Simulation summary

According to DFT (LDA), As substituting for N (site 2 of 2) in orthorhombic BeSiN2 (Pna21) (1 in 32) (remark: doubtful: it includes the strain energy of another functional's geometry) has a substitution energy of 6.97 eV. According to r2SCAN+D3(BJ), Ir incorporated on the Te sublattice (6-fold site) in beta-arsenic telluride (R$\bar{3}$m) (1 in 21) (remark: doubtful) has a substitution energy of 1.01 eV. At the DFT (r2SCAN) level, In substituting for Ga in AgGaSTe (Cc) (1 in 8) shows a substitution energy of 0.06 eV. According to DFT (LDA), Ge substituting for Sn in Ba2Ir2SnSi (P4mm) (1 in 4) (remark: doubtful: it includes the strain energy of another functional's geometry) has a substitution energy of -0.40 eV. At the DFT-PBEsol level, Sc incorporated on the Zn sublattice in wurtzite zinc selenide (1 in 24) (remark: doubtful) shows a substitution energy of -0.52 eV. According to DFT (r2SCAN), Cl incorporated on the S sublattice in lautite (CuAsS) (Pnma) (1 in 8) has a substitution energy of 0.35 eV. At the SevenNet-0 (machine-learned potential) level, Se incorporated on the O sublattice in anatase titanium dioxide (I4$_{1}$/amd) (1 in 20) shows a substitution energy of 4.96 eV. According to hybrid DFT (HSE06), Al incorporated on the Si sublattice (site 2 of 2) in W$_{2}$TiSi$_{2}$C$_{5}$ (P3m1) (1 in 8) has a substitution energy of -0.34 eV. According to DFT (r2SCAN), Cl substituting for Te in Ti3Te (P1) (1 in 8) has a substitution energy of 0.74 eV. According to DFT-PBEsol, Sb substituting for As (3-fold site) in Ba2SrIn2As4 (P-1) (1 in 16) has a substitution energy of 0.31 eV. According to mBEEF, Ta incorporated on the Zr sublattice in intermetallic Hf$_{3}$Zr$_{3}$VBi$_{2}$ (P31m) (1 in 9) (remark: doubtful: it includes the strain energy of another functional's geometry) has a substitution energy of 1.48 eV. At the DFT (r2SCAN) level, Fe substituting for Pt in L12 Pt3Ag (Pm-3m) (1 in 24) shows a substitution energy of -0.36 eV. According to MS-B86bl, Zn incorporated on the Ga sublattice in Cu$_{2}$Ga$_{2}$SeTe$_{3}$ (C2) (1 in 8) (remark: doubtful: it includes the strain energy of another functional's geometry) has a substitution energy of 0.08 eV. According to PET-OMAD-S (machine-learned potential), Hf incorporated on the Sn sublattice in α-tin monoxide (1 in 16) (remark: doubtful: it includes the strain energy of another functional's geometry) has a substitution energy of -1.69 eV. According to hybrid DFT (HSE06), Sc incorporated on the Hf sublattice (6-fold site) in intermetallic Hf$_{5}$IrGa$_{2}$ (Fmmm) (1 in 20) (remark: doubtful: it includes the strain energy of another functional's geometry) has a substitution energy of -0.08 eV. At the PET-MAD-S 1.6 (machine-learned potential) level, Zn incorporated on the Al sublattice (3-fold site) in intermetallic LaRhAl$_{5}$ (P4/mmm) (1 in 20) shows a substitution energy of 0.43 eV.